Formula & Space group & Method & Computed band-gap energy [eV] \\
\hline
Hf4Ru & P-1 & PBEsol & 0.00 \\